{"formula": "ilmenite-type ZnGeO3", "sg": "R-3", "case": "metal: Zn, role: anode", "xc": "DFT (r2SCAN)", "average discharge voltage to a 0.05 V cutoff vs. Zn metal [V]": 0.25, "zinc storage capacity with a lower cutoff voltage of 0.05 V [mAh/g]": 576, "ΔV/V0 after Zn uptake to a lower cutoff of 0.05 V [%]": 90}